optPBE-vdW run on ordered SnTe0.25Se0.25S1.5 (R3m) finished: formation energy per atom = -0.41 eV/atom
DFT-PBEsol run on W2IrRu (I4/mmm) finished: formation energy per atom = -0.14 eV/atom